## ordered Hf$_{0.5}$Zr$_{0.5}$O$_{2}$ (Pc, #7), Hf-site Sr complexed with O-site C, polar orthorhombic phase, Hf and Zr in alternate (001) planes, charge +4, at a 3-fold site of O, C1 symmetry
r2SCAN meta-GGA results
remark: the structure changed as it relaxed
mean separation of the defect's carbon atom from 3 neighbouring oxygen atoms: 1.279 Å
total spin magnetic moment: 0 μ_B

## baddeleyite-type hafnium dioxide, Hf-site Sn complexed with O-site C, charge +4, at a 3-fold site of O, C1 symmetry
HSE06 at r²SCAN's lattice results
mean separation of the defect's carbon atom from 3 neighbouring oxygen atoms: 1.280 Å

## low quartz (silicon dioxide), O-site F complexed with Si-site C, charge +1, C1 symmetry
PBEsol at r²SCAN's lattice results
mean separation of the defect's carbon atom from 3 neighbouring oxygen atoms: 1.285 Å
F–Si bond length at the defect: 1.598 Å

## α-Al2O3 (R-3c), C on Al's site next to a vacancy of O, charge +3, C1 symmetry
RPBE at r²SCAN's lattice results
mean separation of the defect's carbon atom from 3 neighbouring oxygen atoms: 1.299 Å

## beta-gallia, Ga-site Zn complexed with O-site C, charge +3, at a 4-fold site of Ga and a 3-fold site of O, C1 symmetry
PBEsol at r²SCAN's lattice results
mean separation of the defect's carbon atom from 3 neighbouring oxygen atoms: 1.295 Å